Simulation summary

When the (001) surface of ThPt2 (space group I4/mmm) (14.3 Å film) is calculated with DFT-LDA, the DOS within ~0.2 eV of E_F is 0.338 states/eV per atom.
We ran SCAN+rVV10 on the (001) surface plane of C3Hf2Ta2 (space group C2/m) (film 15.9 angstroms in thickness) and found that its DOS within ~0.2 eV of E_F is 0.369 states/eV per atom.
We ran HSE06 hybrid DFT on GaIrLaY (space group Amm2) and found that its DOS within ~0.2 eV of E_F is 0.630 states/eV per atom and its avg. Fermi velocity v_F is 4.125 10⁵ m/s.
When the (110) surface plane of Mo4Nb4W3 (space group C2/m) (film 8.9 angstroms in thickness) is calculated with DFT (PBEsol), the DOS within ~0.2 eV of E_F is 0.783 states/eV per atom.
We ran TM on Hf2MoSi2 (space group P4/mbm) and found that its DOS within ~0.2 eV of E_F is 0.308 states/eV per atom.
We ran DFT (PBEsol) on the (100) surface plane of RhSi2Ti2 (space group P4/mbm) (film 6.1 angstroms in thickness) and found that its DOS within ~0.2 eV of E_F is 0.814 states/eV per atom.
We ran r2SCAN meta-GGA on the (110) surface of W5RuIr4 (space group P4/mmm) (7.8 Å film) and found that its DOS within ~0.2 eV of E_F is 0.922 states/eV per atom.
When the (110) surface plane of Al2MoRu3 (space group P4/mmm) (film 8.4 angstroms in thickness) is calculated with HSEsol, the DOS within ~0.2 eV of E_F is 0.375 states/eV per atom.
When the (10-10) surface plane of BaLaTe2 (space group R-3m) (film 8.0 angstroms in thickness) is calculated with MGGAC, the DOS within ~0.2 eV of E_F is 0.914 states/eV per atom.
We ran HSE06 hybrid DFT on the (110) surface of RuRh2Pd (space group P4/mmm) (5.7 Å film) (remark: doubtful) and found that its DOS within ~0.2 eV of E_F is 0.891 states/eV per atom.
We ran DFT (PBEsol) on the (010) surface plane of La6PtSe5 (space group C2/m) (film 19.1 angstroms in thickness) and found that its DOS within ~0.2 eV of E_F is 0.720 states/eV per atom.
When the (100) surface plane of InS2Se2Ta2 (space group Imm2) (film 6.8 angstroms in thickness) is calculated with DFT (PBEsol), the DOS within ~0.2 eV of E_F is 0.190 states/eV per atom.